Compound & Space group & Functional & Width of the photon-energy range with hyperbolic dispersion [eV] & avg. Im ε_inter for λ from 800 to 2500 nm \\
\hline
monoclinic La8Cu2Au & #12 & r2SCAN & 0.00 & 53 \\
orthorhombic PdPtAu4 & #38 & r2SCAN & 0.00 & 26 \\
tetragonal Ca2MgAg4Zn3 & #115 & r2SCAN & 0.00 & 38 \\
monoclinic BaPd3As2 & #12 & r2SCAN & 0.00 & 36 \\
orthorhombic Sc3Pt2Zn9 & #71 & r2SCAN & 0.00 & 47 \\
YMg3Zn4 & P4/mmm & r2SCAN & 0.00 & 46 \\
hexagonal Zr3Ti4 & #176 & r2SCAN & 0.00 & 51 \\
BaPt2Sb2 & P4/nmm & r2SCAN & 0.00 & 24 \\